We ran r2SCAN+U on MnTcO$_3$ (space group R32, no. 155) and found that its density ρ is 5.93 g/cm^3.
We ran r2SCAN on LaRuGeH (space group P4/nmm, no. 129) and found that its density ρ is 7.51 g/cm^3, its formation energy with respect to competing phases is -20 meV/atom, its atomisation energy per atom is 4.87 eV atom⁻¹ and its DOS at E$_F$ is 0.28 per eV per atom.
We ran r2SCAN+rVV10 on Ba$_2$BiI (space group R$\bar{3}$m, no. 166) and found that its density ρ is 5.50 g/cm^3, its formation energy with respect to competing phases is -15 meV/atom and its atomisation energy per atom is 3.70 eV atom⁻¹.
When MgBeI$_4$ (space group I$\bar{4}$2m, no. 121) is calculated with r2SCAN+rVV10, the density ρ is 4.20 g/cm^3, the formation energy with respect to competing phases is 52 meV/atom and the atomisation energy per atom is 2.80 eV atom⁻¹.